At the PBEsol+DMFT level, tetragonal SrRhGeSi2 (I4mm, #107) shows a largest persistent d-electron local moment in the paramagnet of 0.000 μ_B, a largest equal-time local magnetic moment of any d shell of 1.109 μ_B and a quasiparticle mass renormalization of 1.019.